Calculated properties

orthorhombic MgHg₃SeTe₃ (Pmm2, orthorhombic); MACE-MPA-0 (machine-learned potential); elastic Debye temperature θ_D 150.6 K
orthorhombic MgCdS₂ (Pna2₁, orthorhombic), (100) slab, film 3.5 angstroms in thickness; HSEsol (remark: doubtful: it includes the strain energy of another functional's geometry); surface energy γ 0.4 J m⁻²
monoclinic Zr₂TiGeO₈ (P2, monoclinic), Sb_Ge center, substituted fraction x = 1/4; DFT-r2SCAN; net μ_spin per cell 1 Bohr magnetons; maximum spin magnetic moment on a single atom 0.213 Bohr magnetons
DyPtSb (F-43m), Pb substituting for Sb, 1 in 8; DFT-r2SCAN (remark: doubtful: the cell isn't fully relaxed); electronic DOS in a window of about ±0.4 eV centered on the Fermi energy 0.918 states/eV per atom; spin polarization near the Fermi level -75.28 %; net μ_spin per cell 39.82 Bohr magnetons; maximum spin magnetic moment on a single atom 4.933 Bohr magnetons
L21 ZrNi₂Sn; DFT (LDA); computed VBM–CBM gap 0.0 eV; vs measured: band gap = 0 eV (Heusler, a metal, no gap)
tetragonal Co₂Pt₂Ni₃ (I4/mmm, tetragonal); EAM (force field); Hill-averaged shear modulus G_H 54.06 GPa; E_VRH 147.4 GPa; c11 270.1 GPa; c12 130.9 GPa; c13 166.8 GPa; c33 179.7 GPa
Ni₃Bi₂Te₂, (001) slab, ~12 Å thick, indexed on the ordered crystal's axes, outermost Bi replaced by As; DFT-PBEsol; work function φ 4.7 eV
trigonal Fe₂Co₃Ge (P3̄m1, trigonal), (101̄0) slab, film 3.4 angstroms in thickness; PET-OMat-S (machine-learned potential); surface energy γ 2.3 J m⁻²
tetragonal Cu₂ZnAlTe₄ (I4̄2m, tetragonal), V_Al× center, 32-atom simulation cell, with respect to the elemental phases; DFT-PBEsol; formation energy E_f 2.5 eV
cubic La₄Si₃ (I4̄3d, cubic), Nᵢ× center, 28-atom supercell; DFT-r2SCAN; maximum host-atom displacement 0.532 Å
Si3C (R3), neutral Si-on-C antisite (site 3 of 3), 48-atom cell; B1WC; computed largest E_g near the Fermi energy 1.200 eV; computed energy of the lowest unoccupied state relative to the highest occupied state 1.200 eV
tetragonal HfZrInAl (P4mm, tetragonal), In_Al× center, 32-atom simulation cell, with respect to the elemental phases; PET-OMat-S (machine-learned potential); formation energy E_f 0.6 eV
tetragonal TaPt₄ (I4/m, tetragonal), (101) slab, film 13.3 angstroms in thickness; DFT-HSE06 (remark: doubtful: it includes the strain energy of another functional's geometry); surface energy γ 2.3 J m⁻²
trigonal Y₃PTe₂ (P3̄m1, trigonal), (101̄0) slab, film 10.7 angstroms in thickness; SCAN+rVV10; work function φ 3.5 eV
tetragonal Ca₂Zn₁₁CuGe₄ (I4/mmm, tetragonal); DFT-PBEsol; computed VBM–CBM gap 0.0 eV
tetragonal Hf₅Al₁₁ (P4mm, tetragonal), Ni_Al center (site 2 of 7), substituted fraction x = 1/22; DFT-HSE06; electronic DOS in a window of about ±0.4 eV centered on the Fermi energy 0.299 states/eV per atom
tetragonal ZrTaV₂Ge₂ (P4mm, tetragonal); r2SCAN+SOC; electronic DOS in a window of about ±0.4 eV centered on the Fermi energy 0.440 states/eV per atom
CuI, neutral I vacancy in a sheet, 36-atom cell; optPBE-vdW; work function φ 5.1 eV
monoclinic FeSbSe (P2₁/c, monoclinic), (010) slab, film 12.1 angstroms in thickness; DFT-PBEsol; ionization potential (IP) 4.8 eV
MgHf2C (R-3m), Si substituting for C, 1 in 13; DFT-r2SCAN; electronic DOS in a window of about ±0.4 eV centered on the Fermi energy 0.431 states/eV per atom
tetragonal NbW₄Si₁₀ (I4/mmm, tetragonal), As_Si center (site 3 of 5), with 10% arsenic; DFT-r2SCAN; lattice constant a 3.236 Å; unit-cell parameter c 39.75 Å; average distance from the impurity site to the 10 nearest atoms 2.693 Å; change in average atomic volume 1.730 %
orthorhombic In₄GaB₂As₇ (Imm2, orthorhombic), V_As× center (next to 4 In), 28-atom supercell; DFT-r2SCAN; average nearest-neighbor outward relaxation at the defect site -0.356 Å; maximum host-atom displacement 0.539 Å
orthorhombic Ag₃PTe₄ (Pmn2₁, orthorhombic), (110) slab, film 11.3 angstroms in thickness; HISS; CBM depth below vacuum 4.0 eV
tetragonal Ti₂Mo₂Ru (I4/mmm, tetragonal); DFT-r2SCAN; lattice constant a 3.107 Å; unit-cell parameter c 15.71 Å